Compound & Space group & System & Method & Theoretical bandgap [eV] \\
\hline
ordered Ba$_{0.5}$Sr$_{0.5}$HfO$_3$ & R3, #146 & pressurized to 5 GPa & HSE06 hybrid DFT & 6.14 \\
ordered AgInZrTe$_{1.5}$Se$_{1.5}$ & Pm, #6 & - & HSE12 & 0.76 \\